At the DFT (r2SCAN) level, WFe5Al2 (#139) shows a d ln M/d ln V of 1.74 and a bulk modulus of 129 GPa.